Computed values

Q: What does harmonic transition-state theory on r2SCAN+rVV10//rev-vdW-DF2 give for the elementary step MoO(OH)Br2* + * → MoO2Br2* + H* on Mo(110) (remark: the same calculation in rev-vdW-DF2 missed its lab check on barriers)?
A: The log10 of the forward rate coefficient in s⁻¹ at 200 °C is 9.1, the log10 of the forward rate coefficient in s⁻¹ at 300 °C is 9.8, the log10 of the forward rate coefficient in s⁻¹ at 400 °C is 10.3 and the log10 kb (s⁻¹ per site, unit coverages) at 300 °C is -0.5.